Calculations on N on O's site with added F near the interface of amorphous Al2O3 on amorphous InGaZnO4 (2.5 Å into the amorphous InGaZnO4 from interface 1) with HISS (remark: one site in one model; the glass itself may hold the carrier; includes a wider rearrangement of the stack; an unsure charge correction; the same calculation in HSE06 missed its lab check) yield a (+4/-2) charge transition level above the a-InGaZnO4 VBM of 2.70 eV.
Calculations on an Al atom (in C2H6Al; bonded to 2 C, and to 2 O of the surface) of reacted AlMe3 (split into C2H6Al (on O) and C2H6 (with CH3 from the slab, with no bond to the surface)) on α-cristobalite SiO2(101) with 4.9 OCH3 per nm² (coverage 0.61 per nm²) with r2SCAN ΔSCF on r2SCAN+rVV10 geometries (remark: its lab check passed, but had no case like this; its calibration, in a metal, may not carry over; other products may be lower) yield an Al 2p3/2 binding energy (referenced to the vacuum level of the adsorbate-free surface, calibrated to one measured line) of 77.81 eV.
Calculations on an In atom (neighbours O at 2.06, 2.16 and 2.18 Å; H at 1.97 Å; nearest metal Zn at 2.80 Å; 1.59 Å from the defect) with the most spin in its sphere at an O vacancy holding one H (charge 0; as H on metal; the missing O was bonded to 2 In and 1 Zn; nearest metals In at 1.6 Å, Zn at 2.4 Å, In at 2.4 Å, Ga at 3.0 Å and In at 3.7 Å) in a-InGaZnO4 at a low density of 4.75 g/cm³ with r²SCAN (remark: a learned potential made the glass; it may ionize in a larger cell; this form is never the stable one in HSE06) yield a spin-up minus spin-down s-electron count in the atomic PAW sphere of 0.086 electrons, a p-orbital spin population in the atom's PAW sphere of 0.059 electrons and an atomic d spin population ρ_d within the PAW radius of 0.011 electrons.
Calculations on gaseous Zr(OMe)4(SMe2)⁻ (doublet, anion of: (dimethyl sulfide)tetramethoxozirconium) with ωB97X-D3(BJ) (remark: more diffuse functions might bind the anion more; the ion is at best metastable) yield a charge on the Zr atom from Hirshfeld population analysis (HPA) of 0.48 e, a q_min (Hirshfeld, one OMe ligand) of -0.39 e, a maximum methoxo ligand charge (Hirshfeld) of -0.35 e, a Hirshfeld charge on the dimethyl sulfide ligand of 0.00 e, a Hirshfeld spin population on the Zr atom of 0.60 and a min. Hirshfeld spin population of one OCH3 group of 0.02.
With PBEsol on r2SCAN geometries, we obtain for Be migration by the vacancy mechanism in TaN (P-6m2) (on N's site, paired with a vacancy of N) (remark: the same calculation in r2SCAN missed its lab check; may not be converged with the cell's size) a diffusion activation energy at constant vacancy concentration of 2.77 eV.
Calculations on Zr in place of one Cu atom 4.1 Å below the Cu(111) surface with rev-vdW-DF2 yield a vertical offset of Zr above the highest atoms of the clean substrate of -4.03 Å, a Zr displacement from the ideal lattice site of 0.12 Å, a distance between Zr and the closest Cu atom of 2.60 Å, a Zr Bader charge of 1.35 e and a maximum relaxation distance of any host atom of 0.21 Å.
Calculations on an In atom (bonded to 5 O; to 6 O without the defect; 3.15 Å from the defect) at interstitial H (charge +1; as a hydroxyl; nearest metals Ga at 2.4 Å, Ga at 2.4 Å, Zn at 2.4 Å, Ga at 2.8 Å and Zn at 3.1 Å) in amorphous In-Ga-Zn oxide (In:Ga:Zn = 1:4:1) with HSE06 on r2SCAN geometries (remark: such values missed their lab check, which had only other elements; a learned potential made the glass) yield a ¹¹⁵In nuclear quadrupole coupling constant (C_Q) of 217 MHz.
Calculations on a Ga atom (bonded to 4 O; 2.93 Å from the defect) at interstitial H (charge -1; as a hydroxyl; nearest metals Ga at 2.4 Å, Ga at 2.5 Å, Ga at 2.9 Å, Ga at 3.0 Å and Ga at 3.2 Å) in amorphous oxide of Ga and Zn in the atomic ratio 5:1 with LAK on r2SCAN geometries (remark: such values missed their lab check; a learned potential made the glass; metals trap two of the electrons; includes a lasting rearrangement of the glass) yield a C_Q(⁷¹Ga) of -22.5 MHz.
Calculations on an SnS-type monolayer of PbGeSSe (Ge and S above, Pb and Se below) (uniform polarization reversal at fixed lattice, s is the path length over all atoms) with r2SCAN+rVV10 (remark: not checked against measurements) yield a polar shift of the metal sublattice along the armchair (AC) direction at s = 1.2 Å of -0.33 Å, a polar shift of the metal sublattice along the armchair (AC) direction at s = 1.36 Å of -0.42 Å and a polar shift of the metal sublattice along the armchair (AC) direction at s = 1.54 Å of -0.49 Å.
With r2SCAN with HSE06 band edges, we obtain for an Ir atom occupying a La lattice site (IrLa) in A-La2O3 a ZPL energy for hole capture by the -1 charge state of 2.70 eV, a reorganisation energy λ for hole capture by a centre of charge -1 of 0.95 eV, a mean energy of the phonons coupled to hole capture by a centre of charge -1 of 61 meV, a lower limit on the Huang–Rhys factor for hole capture by a center of charge -1 of 15.7, a classical nonradiative hole-trapping barrier (defect charge -1 before capture) of 0.80 eV and a full width at half maximum of the emission band at room temperature for hole capture at charge -1 of 0.62 eV.
Calculations on Sb on Sn's site next to Zn on Sn's site in rutile SnO2 (P42/mnm) (charge +1, spin 1, about C1 symmetry, nucleus: Sn with 6 O at 2.02 to 2.17 Å, 4.92 Å from the atom with the most spin) with HSE06 (remark: the isotropic part lacks core polarization) yield an isotropic ¹¹⁹Sn hyperfine coupling constant A_iso of 76.2 MHz and an axial component b of the tin-119 hyperfine tensor (A∥ = A_iso + 2b) of 3.17 MHz.
Calculations on an Al–La defect pair (AlHf–LaZr) in ordered Hf0.5Zr0.5O2 (Pc, no. 7) (polar orthorhombic, layer-by-layer Hf/Zr ordering on (001), defect charge -1, total spin 1/2, defect point group ≈ C1) with PBEsol on HSE06 geometries (remark: this charge is never the stable one) yield a N↑ − N↓ summed over all Al atoms of 0.00 electrons, a N↑ − N↓ summed over all Hf atoms of 0.00 electrons, a N↑ − N↓ summed over all La atoms of 0.01 electrons, a N↑ − N↓ summed over all O atoms of 1.00 electrons and a N↑ − N↓ summed over all Zr atoms of -0.01 electrons.